Computed values

Task: estimate the ωB97X-D3(BJ) result for gaseous B(SiMe3)Cl2⁻ (doublet, anion of: dichloro(trimethylsilyl)borane).
Answer: Hirshfeld charge of the boron atom -0.19 e, Hirshfeld charge on the trimethylsilyl ligand -0.29 e, q_Hirshfeld per Cl atom -0.26 e, Hirshfeld N_α − N_β for the B atom 0.58, Hirshfeld spin population on the trimethylsilyl ligand 0.20 and Hirshfeld atomic spin population of each Cl 0.11

Task: estimate the ωB97X-D3(BJ) result for gaseous B(SiH3)Cl2⁺ (doublet, cation of: dichloro(silyl)borane).
Answer: Hirshfeld charge of the boron atom 0.21 e, Hirshfeld charge on SiH3 0.45 e, q_Hirshfeld per Cl atom 0.17 e, Hirshfeld N_α − N_β for the B atom 0.28, Hirshfeld ρ_spin(SiH₃) 0.40 and Hirshfeld atomic spin population of each Cl 0.16

Q: What does ωB97X-D3(BJ) give for gaseous BMe2(StBu)⁻ (doublet, anion of: (tert-butanethiolato)dimethylborane) (remark: the ion is at best metastable)?
A: The Hirshfeld charge of the boron atom is -0.09 e, the Hirshfeld charge on each CH3 ligand is -0.25 e, the Hirshfeld charge on the tert-butanethiolato ligand is -0.41 e, the Hirshfeld N_α − N_β for the B atom is 0.52, the Hirshfeld ρ_s per Me ligand is 0.11 and the Hirshfeld spin population on the tert-butanethiolato ligand is 0.26.

Task: estimate the ωB97X-D3(BJ) result for gaseous BEtCl⁺ (singlet, cation of: chloro(ethyl)boron).
Answer: Hirshfeld charge of the boron atom 0.45 e, q_Hirshfeld(Et) 0.28 e and Hirshfeld charge of the chlorine atom 0.27 e

Task: estimate the ωB97X-D3(BJ) result for gaseous BMe2(OSiMe3)⁺ (doublet, cation of: dimethyl(trimethylsiloxy)borane).
Answer: Hirshfeld charge of the boron atom 0.33 e, least positive Hirshfeld group charge among the methyl ligands 0.17 e, Hirshfeld charge per methyl ligand (most positive value) 0.23 e, Hirshfeld charge on the trimethylsiloxo ligand 0.27 e, Hirshfeld N_α − N_β for the B atom 0.12 and lowest net spin N_α − N_β on one Me ligand (Hirshfeld partitioning) 0.23

Task: estimate the ωB97X-D3(BJ) result for gaseous BH2(OSiMe3)⁺ (doublet, cation of: (trimethylsiloxy)borane).
Answer: Hirshfeld charge of the boron atom 0.28 e, Hirshfeld charge q per single-atom H ligand on the central B -0.03 e, Hirshfeld charge on the trimethylsiloxo ligand 0.78 e, Hirshfeld N_α − N_β for the B atom 0.01, Hirshfeld spin population of each monatomic H ligand on the central B 0.01 and Hirshfeld spin population on the trimethylsiloxo ligand 0.98

Q: What does ωB97X-D3(BJ) give for gaseous BH2(OH2) (name: aquadihydridoboron) (remark: the neutral has a lower form)?
A: The Hirshfeld charge of the boron atom is -0.15 e, the Hirshfeld charge q per single-atom H ligand on the central B is -0.10 e, the Hirshfeld charge on the aqua ligand is 0.34 e, the Hirshfeld N_α − N_β for the B atom is 0.79, the Hirshfeld spin population of each monatomic H ligand on the central B is 0.06 and the Hirshfeld spin population on the aqua ligand is 0.1.

Q: What does ωB97X-D3(BJ) give for gaseous BCl(NMe2) (name: chloro(dimethylamido)boron)?
A: The Hirshfeld charge of the boron atom is 0.08 e, the Hirshfeld charge of the chlorine atom is -0.10 e, the net Hirshfeld charge on the dimethylamide ligand is 0.02 e, the Hirshfeld N_α − N_β for the B atom is 0.75, the Hirshfeld N_α − N_β for the Cl atom is 0.13 and the sum of Hirshfeld atomic spin populations over the dimethylamido ligand is 0.12.